Computed values

Al2AsSb in P-4m2, Ta at the Al position, an ordered alloy by DD-RSH-CAM -> distance between Ta and its nearest neighbor As in the +2 charge state 2.50 angstrom, off-center distance of the Ta dopant, charge state +2 0.11 angstrom, distance between Ta and its nearest neighbor As in the +1 charge state 2.52 angstrom, off-center distance of the Ta dopant, charge state +1 0.18 angstrom, distance between Ta and its nearest neighbor As in the 0 charge state 2.55 angstrom, off-center distance of the Ta dopant, charge state 0 0.12 angstrom
nitrogen substituting for oxygen near the interface of amorphous HfO2 on amorphous InGa3Zn2O8, 0.1 Å into the amorphous InGa3Zn2O8 from interface 1, at a site bonded to 2 Hf + 1 In by HSE06 (remark: one site in one model; the glass itself may hold the carrier; includes a wider rearrangement of the stack; not converged with the cell's size; this method missed its lab check; includes rebonding) -> mass-weighted displacement ΔQ between charge states +4 and +3 23.7 amu^½ Å
clean monoclinic ZrO2(-111) slab, C atom (bonded to 3 H and N; C-N 1.46 Å; one of 7 alike) of intact adsorbed Ti(NMe2)4, coverage 0.75 per nm² by r²SCAN on r²SCAN+rVV10 geometries -> atoms-in-molecules (AIM) charge on C in the ground state 0.33 e, QTAIM charge of C in the presence of the core hole, including the hole's charge -0.77 e, change in adsorbate Bader electron population from the ground state to the core-hole state (overestimates electron transfer) 0.15, highest minus lowest initial-state C 1s core-level shift (CLS) among like atoms 0.33 eV
reaction HfHCp(NH)* → HfH(Cp)* + NH* on Hf/N-terminated HfN(100) by rev-vdW-DF2 (remark: this method missed its lab check) -> activation energy (E_a) relative to the adsorbed reactant state 2.34 eV
NiSi2 in Fm-3m, Be impurity, rich limits set by the pure elements or spontaneous vacancies, ignoring other compounds by r²SCAN (remark: not checked against measurements) -> equilibrium interstitial diffusion activation energy Q in the Ni-rich limit, measured from its lowest-energy site 4.63 eV, equilibrium interstitial diffusion activation energy Q in the Si-rich limit, measured from its lowest-energy site 4.46 eV
gas-phase formation of Ta(CH3)3BrCl and HCl from Ta(CH3)3Cl2 and HBr by protonolysis by r²SCAN-D4//ωB97X-D3(BJ) (remark: the same calculation in ωB97M-V missed its lab check on transition metals' reaction enthalpies) -> 298 K reaction enthalpy 6.1 kJ mol⁻¹
MgO in Fm-3m, N on O's site next to Na on Mg's site, charge 0, spin 1, about C2v symmetry, nucleus: Mg with 5 O at 1.99 to 2.09 Å and 1 N at 2.19 Å, 2.19 Å from the atom with the most spin by HSE06 -> ²⁵Mg NQCC 2.70 MHz, asymmetry of the EFG tensor 0.11, local spin population from Voronoi analysis 0.026 electrons, atomic p spin population ρ_p (PAW sphere) 0.004 electrons, atomic d spin population ρ_d (PAW sphere) 0.004 electrons
amorphous Ga-Zn oxide (Ga:Zn = 1:1), Ga atom (bonded to 4 O at 1.82 to 1.92 Å), defect-free, quenched sample 5 by r²SCAN (remark: such values missed their lab check; a learned potential made the glass) -> ⁷¹Ga quadrupole coupling constant (C_Q) 12.7 MHz, asymmetry η_Q of the quadrupole coupling tensor 0.63
bixbyite In2O3 in Ia-3, Mo on In's site, charge +1, spin 1, on the In site with 6 O at a mean 2.19 Å, about C2 symmetry, nucleus: In with 6 O at 2.13 to 2.26 Å, 3.38 Å from the atom with the most spin, mean of 2 alike by HSE06 -> ¹¹⁵In nuclear quadrupole coupling constant 114 MHz, asymmetry of the EFG tensor 0.81, local spin population from Voronoi analysis 0.009 electrons, s-orbital spin population in the atom's PAW sphere 0.008 electrons, atomic p spin population ρ_p (PAW sphere) 0.003 electrons
rutile GeO2, Be at the Ge position by HSE06 (remark: a charge may not be stable; the host's gap may be too narrow) -> (0/−1) CTL above the VBM 0.80 eV, (0/−1) CTL below the CBM 2.98 eV, (−1/−2) CTL above the VBM 0.98 eV, (−1/−2) CTL below the CBM 2.80 eV
decomposition of MoOBr4* into MoBr4* and O* over the Mo/Si-terminated (110) facet of MoSi2 in its tetragonal phase by rev-vdW-DF2 -> molybdenum-oxygen distance in the activated complex (bond being broken) 3.12 angstrom, absolute value of the transition-state imaginary frequency, frozen slab 71 1/cm, Q_ads^TS (Bader, net) -2.26 e, ZPE correction to E_a,fwd -0.02 eV
Mg interstitial in amorphous SiOCN with an H content of 11%, Fermi level at mid-gap by r²SCAN+rVV10 on r²SCAN geometries (remark: not checked against measurements; the glass is a bond-switching model; no lower charge was tried) -> most stable charge state 0.00 e
SiHCl3* ⟶ SiCl3* + H* on a 17.7 nm⁻² Pt-precovered, Si-terminated PtSi(011) surface (b < a < c), 1.58 nm² cell by harmonic transition-state theory on optB88-vdW//rev-vdW-DF2 (remark: the same calculation in rev-vdW-DF2 missed its lab check on clean surfaces' barriers; the saddle is mainly another motion than the bond's breaking; may be too fast, as any rise to the separated fragments isn't counted) -> reactive sticking coefficient at 300 °C (log10) 0.0
AlH(CH3)2(ads) → Al(CH3)2(ads) + H(ads) over Cp-precovered (3.7 per nm²) Al/Ni-terminated NiAl(110), 1.64 nm² cell by optB88-vdW//rev-vdW-DF2 (remark: the same calculation in rev-vdW-DF2 missed its lab check on clean surfaces' barriers; an adsorbed state may be short-lived; the layer rearranges into a higher form than its reference, and a lower one may exist) -> reverse activation energy relative to the separately adsorbed products 0.17 eV
the first intermediate in the aqueous oxidation of the Si-Sn bond of SiF3-SnH3 (a cluster model of SiGeSn) by H2O2, 3 further explicit waters, etchant at 1 mol/L, multistep oxidation; at this point: adduct by B3LYP-D4/C-PCM -> Si-Sn bond distance (bond to the leaving group) 2.606 angstrom, new-bond length d(Si–O) 1.797 angstrom, angle between the newly formed bond and the leaving-group bond 85 °
N diffusion into the Si-terminated C54-TiSi2(111) surface, axes a < b < c, the most weakly bound atom of an adsorbed layer of 4.4 N atoms/nm² (3 per cell), with the others left on the surface, from its most stable site up to 2.15 Å deep to that 2.15 to 4.3 Å deep by rev-vdW-DF2 (remark: not checked against measurements; the clean surface is partly reconstructed; a lower route may have been missed; not the effective barrier, as the route passes a lower minimum that would trap the atom) -> transition-state energy relative to the initial state, excluding zero-point energy 1.33 eV